Computed values

compound; space group; system; functional; work function [eV]
Y7Pd2Se2; Imm2; (010) facet, 22.7 Å thick; HSE06; 3.59
YPo; Fm-3m; (001) surface, 12.5 Å film; LDA; 3.53
ordered GaP0.5Sb0.5; -; slab model of the (010) surface, approximately 7 Å in thickness, {11-20}-oriented with respect to the parent hexagonal axes; r²SCAN; 4.64
LaRuGe3; I4mm; (100) facet, 6.6 Å thick; r²SCAN; 4.01